First-principles data

We ran DFT (r2SCAN) on B incorporated on the Si sublattice (B_Si) in AgCuSiTe4Zn [I-4, #82] (site fraction 1/4) and found that its computed largest eigenvalue gap in the neighborhood of the Fermi level is 0.502 eV and its computed E_gap (HOMO-LUMO) is 0.000 eV.
We ran DFT (PBEsol) on Pd2Ta3 [I4/mmm, #139] and found that its N(E) within ~0.4 eV of EF is 0.727 states/eV per atom.
When HfIn6Rh4Sc5 [Amm2, #38] is calculated with DFT (PBEsol), the V/N is 19 A^3/atom.
When Hg2MgTe3 [Cc, #9] is calculated with optB86b-vdW, the computed lowest direct band-gap energy E_dir is 0.203 eV.
When GeSi2Sn3(010) [Cm, #8] (slab thickness 4.2 Å, H-passivated) is calculated with DFT (LDA) (remark: doubtful: it includes the strain energy of another functional's geometry), the surface formation energy with respect to the bulk and H2 molecules is 0.133 J/m^2.
We ran DFT (r2SCAN) on MgMnSi [P4/nmm, #129] (remark: doubtful) and found that its compression modulus is 74 GPa.
When Al4La3LuO12 [Im-3m, #229] is calculated with r2SCAN+rVV10, the computed electronic band gap is 3.9 eV.
When Pt incorporated on the vanadium sublattice (Pt_V) in tetragonal scheelite BiO4V [I41/a, #88] (site fraction 1/4) is calculated with SCAN+rVV10 (remark: doubtful: it includes the strain energy of another functional's geometry), the substitution energy E_sub is 10.1 eV.
When a (100)-oriented film of Ni3Sr2 (≈8 Å thick, Sr → Eu substitution at the outermost Sr sites) is calculated with HISS (remark: doubtful: the cells may be in different spin or electronic states, so their differences needn't come from the stated change), the work function Φ is 2.6 eV.
When Br substituting for Se (site 3 of 5) in NbW3Se5Te3 [P3m1] (1 in 15) is calculated with PET-OMAD-S (machine-learned potential) (remark: doubtful: it includes the strain energy of another functional's geometry), the substitution energy E_sub is 1.0 eV.
We ran DFT (r2SCAN) on SbY2(110) [Pnma, #62] (film 7.6 angstroms in thickness) and found that its work function Φ is 3.2 eV.
When the (110) surface of Ca2Au3Al4Si2 [Cmmm] (12.2 Å film) is calculated with DFT (LDA) (remark: doubtful), the N(E) within ~0.2 eV of EF is 0.390 states/eV per atom.
We ran r2SCAN+SOC on MoTa3(010) [P21/m, #11] (film 9.2 angstroms in thickness) and found that its work function Φ is 4.8 eV.
We ran hybrid DFT (HSE06) on AlIn2N6Sc3 [P2/m, #10] and found that its ΔEf is -1.1 eV per atom.
We ran N12 on the (10-10) surface of In6N3PAs2 [P31m] (11.5 Å film) (remark: doubtful: the gap is so narrow that the bands may be crossed or inverted) and found that its computed electronic band gap is 0.1 eV.
When Al16As5P10Si [Cc, #9] (two widely spaced dopants) is calculated with vdW-DF2 (remark: doubtful: it includes the strain energy of another functional's geometry), the E_int of the pair (< 0 for attraction) is -0.042 eV.
When Ni2VZn(110) [P4/mmm, #123] (film 9.0 angstroms in thickness) is calculated with DFT (r2SCAN), the N(E) within ~0.2 eV of EF is 0.721 states/eV per atom.
We ran DFT (PBEsol) on S incorporated on the P sublattice (S_P) in Mo3P [C2, #5] (site fraction 1/8) and found that its N(E) within ~0.4 eV of EF is 0.692 states/eV per atom.
When Y2Mg3SiGe [P-1] is calculated with r2SCAN+D3(BJ)-ATM (remark: doubtful: it includes the strain energy of another functional's geometry), the formation energy referenced to the C2/m phases of Y2Mg3Si2 and Y2Mg3Ge2 is 2.578 meV per atom.
When a neutral O vacancy defect (Va_O) (next to 1 Mo) in MoO10TiV2 [P4, #75] (28 atoms/cell) is calculated with PBEsol+DMFT, the largest paramagnetic-state d-shell local moment at long times is 1.425 Bohr magnetons and the maximum instantaneous local moment of a d shell is 1.962 Bohr magnetons.
We ran v2-sregTM on a (001)-oriented film of Sb5Sc4Ti (roughly 14 Å in thickness, a {100} face of the cubic parent, outermost scandium substituted with yttrium) and found that its N(E) within ~0.2 eV of EF is 0.368 states/eV per atom.
We ran hybrid DFT (HSE06) on the (100) surface of MgLaZnIn2 [I-4m2] (6.7 Å film) (remark: doubtful: it includes the strain energy of another functional's geometry) and found that its surface formation energy is 1.0 J/m^2.
We ran DFT (PBEsol) on La2AuCu [Pmn21] and found that its ΔEf is -0.5 eV per atom.
When MoSb2Y6(10-10) [P-62m, #189] (film 7.0 angstroms in thickness) is calculated with DFT (LDA) (remark: doubtful: it includes the strain energy of another functional's geometry), the surface formation energy is 1.0 J/m^2.
We ran SOGGA on SSeSn2Te2 [C2/m, #12] and found that its N(E) within ~0.4 eV of EF is 0.318 states/eV per atom.
When F6NiSn2 [P-3, #147] is calculated with DFT (r2SCAN), the hole conductivity effective mass (directional harmonic mean) is 2.995 m_e and the largest on-site spin moment is 1.748 Bohr magnetons.
We ran DFT (r2SCAN) on tetragonal SiU3(101) (film 9.7 angstroms in thickness) and found that its mean nearest-neighbor separation is 2.735 Å, its separation of the film's two opposite outermost atomic planes is 7.673 Å and its minimum interatomic distance is 2.600 Å.
We ran hybrid DFT (HSE06) on a neutral Nb vacancy (site 5 of 7) in Nb13Rh3 [Amm2] (32-atom cell, Nb-rich) (remark: doubtful: it includes the strain energy of another functional's geometry) and found that its E_f is 3.6 eV.
We ran HISS on the (100) surface of MgZn2Te3 [I-4m2] (6.5 Å film) and found that its computed electronic band gap is 2.8 eV.
We ran HSEsol on the (100) surface of Cs2Te3 [Immm] (4.4 Å film) and found that its computed lowest direct band-gap energy E_dir is 1.770 eV.
We ran hybrid DFT (HSE06) on a neutral Pt vacancy defect (Vac_Pt) in Pt2Rh [I4/mmm, #139] (supercell of 27 atoms, under platinum-rich conditions) (remark: doubtful: it includes the strain energy of another functional's geometry) and found that its E_f is 0.9 eV.
We ran r2SCAN+D3(BJ) on BaBiCdF [P4/nmm, #129] and found that its hole conductivity effective mass (directional harmonic mean) is 0.285 m_e.